compound  case  theory  remark  result
a-In-Ga-O (cation ratio In:Ga = 1:2)  O atom (bonded to 1 In and 2 Ga; 3.67 Å from the defect) at interstitial H (charge -1; as H on metal; nearest metals In at 1.8 Å, In at 2.0 Å, Ga at 2.8 Å, In at 3.0 Å and In at 3.6 Å)  HSE06 on r²SCAN geometries  such values missed their lab check; a learned potential made the glass; usually not the lowest form at this charge; includes a lasting rearrangement of the glass  ¹⁷O NMR quadrupolar coupling parameter C_Q 6.50 MHz
low-density a-InGaZnO₄ (ρ = 5.24 g/cm³)  O atom (bonded to 1 In, 1 Ga and 2 Zn at 1.88 to 2.16 Å), quenched, defect-free, sample ID 7  HSE06 on r²SCAN geometries  such values missed their lab check; a learned potential made the glass  ¹⁷O NMR quadrupolar coupling parameter C_Q 2.52 MHz
amorphous multicomponent oxide with In, Ga and Zn cations in a mole ratio of 1:3:2  O atom (bonded to 1 Ga and 2 Zn; 2.91 Å from the defect) at an O vacancy (charge +2; the missing O was bonded to 1 In and 3 Ga; nearest metals Ga at 2.2 Å, In at 2.3 Å, Ga at 2.5 Å, Ga at 2.6 Å and Ga at 3.0 Å)  DFT (r2SCAN)  such values missed their lab check; a learned potential made the glass; the sign means little, as η is near 1  ¹⁷O NMR quadrupolar coupling parameter C_Q 4.29 MHz; ηQ 0.94
a-In-Ga-O (cation ratio In:Ga = 3:1)  O atom (bonded to 2 In and 1 Ga; 3.20 Å from the defect) at an O vacancy (charge +2; the missing O was bonded to 3 In; nearest metals In at 2.3 Å, In at 2.4 Å, In at 2.5 Å, In at 2.8 Å and Ga at 3.7 Å)  LAK on r²SCAN geometries  such values missed their lab check; a learned potential made the glass  ¹⁷O NMR quadrupolar coupling parameter C_Q 4.72 MHz
amorphous multicomponent oxide with In, Ga and Zn cations in a mole ratio of 4:2:3  O atom (bonded to 2 In and 1 Ga; 3.03 Å from the defect) at interstitial H (charge -1; as H on metal; nearest metals Zn at 1.7 Å, In at 2.0 Å, Ga at 2.5 Å, Zn at 3.0 Å and In at 3.1 Å)  HSE06 on r²SCAN geometries  such values missed their lab check; a learned potential made the glass; usually not the lowest form at this charge; includes a lasting rearrangement of the glass  ¹⁷O NMR quadrupolar coupling parameter C_Q 4.91 MHz
a-In-Ga-O (cation ratio In:Ga = 2:1)  O atom (bonded to 2 In and 1 Ga; 3.45 Å from the defect) at interstitial H (charge -1; as a hydroxyl; nearest metals Ga at 2.3 Å, In at 2.6 Å, Ga at 2.7 Å, In at 3.0 Å and Ga at 3.5 Å)  DFT (r2SCAN)  such values missed their lab check; a learned potential made the glass; it may ionize in a larger cell; metals trap two of the electrons, and in HSE06 such forms are almost never as stable as charge +1; includes a lasting rearrangement of the glass  ¹⁷O NMR quadrupolar coupling parameter C_Q -4.17 MHz; ηQ 0.85
amorphous multicomponent oxide with In, Ga and Zn cations in a mole ratio of 1:1:2  O atom (bonded to 1 In, 1 Ga and 2 Zn at 1.94 to 2.14 Å), quenched, defect-free, sample ID 5  HSE06 on r²SCAN geometries  such values missed their lab check; a learned potential made the glass  ¹⁷O NMR quadrupolar coupling parameter C_Q 2.93 MHz
amorphous multicomponent oxide with In, Ga and Zn cations in a mole ratio of 5:1:3  O atom (bonded to 2 In and 2 Zn; 2.90 Å from the defect) at interstitial H (charge -1; as a hydroxyl; nearest metals Zn at 2.4 Å, In at 2.6 Å, Zn at 2.6 Å, In at 2.7 Å and Zn at 2.9 Å)  HSE06 on r²SCAN geometries  such values missed their lab check; a learned potential made the glass; it may ionize in a larger cell; metals trap two of the electrons, and in HSE06 such forms are almost never as stable as charge +1; includes a lasting rearrangement of the glass  ¹⁷O NMR quadrupolar coupling parameter C_Q -2.17 MHz
amorphous In-Ga-Zn oxide (In:Ga:Zn = 5:1:6)  O atom (bonded to 1 In and 3 Zn; 3.38 Å from the defect) at an O vacancy (charge 0; the missing O was bonded to 2 In, 1 Ga and 1 Zn; nearest metals Ga at 1.6 Å, In at 1.8 Å, Zn at 2.3 Å, In at 2.7 Å and In at 3.5 Å)  LAK on r²SCAN geometries  such values missed their lab check; a learned potential made the glass; the sign means little, as η is near 1  ¹⁷O NMR quadrupolar coupling parameter C_Q 1.06 MHz
amorphous multicomponent oxide with In, Ga and Zn cations in a mole ratio of 2:3:1  O atom (bonded to 1 In and 3 Ga; 2.63 Å from the defect) at interstitial H (charge -1; as a hydroxyl; nearest metals Ga at 2.5 Å, In at 2.5 Å, Ga at 2.6 Å, Ga at 3.0 Å and Ga at 3.0 Å)  DFT (r2SCAN)  such values missed their lab check; a learned potential made the glass; it may ionize in a larger cell; metals trap two of the electrons, and in HSE06 such forms are almost never as stable as charge +1  ¹⁷O NMR quadrupolar coupling parameter C_Q 3.52 MHz; ηQ 0.82
non-crystalline In₂O₃  O atom (of a hydroxyl; neighbours In at 2.16 Å (which has 5 O), In at 2.43 Å (6 O), In at 2.44 Å (6 O); H at 0.978 Å; 0.98 Å from the defect) at interstitial H (charge -1; as a hydroxyl; nearest metals In at 2.7 Å, In at 2.7 Å, In at 2.8 Å, In at 3.0 Å and In at 3.1 Å)  HSE06 on r²SCAN geometries  such values missed their lab check; a learned potential made the glass; it may ionize in a larger cell; metals trap two of the electrons, and in HSE06 such forms are almost never as stable as charge +1  ¹⁷O NMR quadrupolar coupling parameter C_Q -6.05 MHz; ηQ 0.60
amorphous multicomponent oxide with In, Ga and Zn cations in a mole ratio of 2:1:1  O atom (bonded to 3 In and 1 Ga; 3.49 Å from the defect) at an O vacancy (charge 0; the missing O was bonded to 2 In and 1 Ga; nearest metals Ga at 1.6 Å, In at 1.7 Å, In at 2.2 Å, Zn at 3.8 Å and In at 3.9 Å)  DFT (r2SCAN)  such values missed their lab check; a learned potential made the glass  ¹⁷O NMR quadrupolar coupling parameter C_Q 2.74 MHz; ηQ 0.49